Calculated properties

DFT-HSE06 predicts that MgAg2TiS4 in No. 82 has a calculated direct band gap of 2.827 eV and a reciprocal of the direction-averaged inverse hole effective mass of 1.095 m₀.
r²SCAN+SOC predicts that lutetium replacing scandium in ScNi2In in No. 225 (1 in 8) has an electronic DOS in a window of about ±0.4 eV centered on the Fermi energy of 0.653 states/eV per atom.
DFT-HSE06 gives the neutral gold vacancy in La3Au2Cu4 in No. 12 (27-atom cell, from the pure elements) (remark: doubtful: it includes the strain energy of another functional's geometry) a ΔEf of 1.83 eV.
SevenNet-l3i5+D3(BJ) (machine-learned potential) gives Bi substituting for Ge (9-fold site) in Ta4Pt5Ge5 in P1 (1 in 10) a substitutional energy of 1.67 eV.
HISS predicts that a neutral As-on-P antisite (site 1 of 6) in In7GaP6As2 in Pm (32-atom cell) has a calculated width of the largest electronic gap close to EF of 1.461 eV and a calculated electronic gap between occupied and empty levels of 1.461 eV.
TM predicts that arsenic replacing selenium (site 1 of 5) in Hf2Pt3Se5Te5 in No. 8 (1 in 10) (remark: doubtful: it includes the strain energy of another functional's geometry) has a substitutional energy of 0.06 eV.
DFT-HSE06 gives the neutral iodine vacancy in LaBi2O4I in No. 123 (32-atom cell) a calculated width of the largest electronic gap close to EF of 1.704 eV and a calculated electronic gap between occupied and empty levels of 0.000 eV.
DFT (LDA) gives the (001) surface of CrAl12 in No. 204 (3.7 Å film) (remark: doubtful) a net spin moment of 0.24 μB/atom.
HSE06+D3(BJ) predicts that silicon replacing aluminum in TiAl2Br8 in No. 15 (1 in 8) (remark: doubtful) has a calculated width of the largest electronic gap close to EF of 1.551 eV.
MACE-MPA-0 (machine-learned potential) predicts that Y3Au4Ga2 in No. 12 (remark: without LO-TO splitting) has a maximum zone-center phonon frequency (no LO-TO splitting) of 193 cm⁻¹.
HSEsol predicts that the (10-10) surface of Mn6Ge2P in No. 189 (16.4 Å film) has a net spin moment of 2.27 μB/atom.
MACE-MPA-0 (machine-learned potential) predicts that a neutral N vacancy (site 4 of 8) in HfMo2CrN4 in Pm (32-atom cell, from the pure elements) has a ΔEf of 1.08 eV.
GAM gives the (100) surface of Cs2NbSeCl5 in I4mm (7.3 Å film) a VBM depth below vacuum of 6.30 eV.
EAM (force field) predicts that the (010) surface of TiMo6 in No. 69 (11.1 Å film) has a specific surface energy of 2.04 J m-2.
DFT-PBEsol gives a neutral N vacancy (6-fold site) in Zr3TiNb3N8 in R-3m (30-atom cell, from the pure elements) a ΔEf of 2.81 eV.
DFT-PBEsol predicts that the (110) surface of CaAg2In in No. 225 (4.9 Å film) (remark: doubtful) has a work function φ of 3.19 eV.
DFT-HSE06 gives the (010) surface of Ag2PdF4 in No. 14 (4.4 Å film) a VBM depth below vacuum of 7.85 eV.
WC predicts that B8 AlP has an electronic DOS in a window of about ±0.4 eV centered on the Fermi energy of 0.191 states/eV per atom.
DFT-r2SCAN predicts that a (010) surface slab of ordered GaP0.5As0.5 (about 14 Å thick ({11-20} on the underlying hexagonal axes), with Sb for the outermost As) has a VBM depth below vacuum of 4.96 eV.
DFT-HSE06 gives arsenic replacing selenium in ordered AgTe0.5SSe0.5 in No. 36 (1 in 4) a calculated width of the largest electronic gap close to EF of 1.248 eV and a calculated electronic gap between occupied and empty levels of 0.000 eV.
DFT-r2SCAN gives the (110) surface of Ti4VGa5 in No. 123 (7.7 Å film) an average nearest-neighbor distance of 2.712 Å, a distance between the top and bottom atomic planes of the slab of 6.072 Å and a shortest interatomic contact of 2.574 Å.
mTASK predicts that the (100) surface of AgCl in No. 136 (7.1 Å film) has a VBM depth below vacuum of 5.79 eV. As measured, AgCl (Fm-3m) has an ionisation energy of 6 eV (photoemission threshold).
HISS predicts that Hf4Mn2Fe5Co in No. 12 has a net spin moment of 1.26 μB/atom.
r²SCAN-L gives the (101) surface of Sn4SbAs2 in I-42m (15.7 Å film) (remark: doubtful: it includes the strain energy of another functional's geometry) a specific surface energy of 0.41 J m-2.